Computed values

At the DFT-r2SCAN level, I trapped at a vacancy of Ti in TiAl3 (I4/mmm) (I next to 3 Ti and 9 Al, one Al atom moved from its own site to a site of Ti) shows a smallest ħω of the three localized I modes in a rigid host lattice of 16 meV, an energy quantum of the second-highest of the three localised iodine vibrations with the host held fixed of 17 meV and a vibrational quantum hν of I in a rigid host (stiffest of three modes) of 18 meV.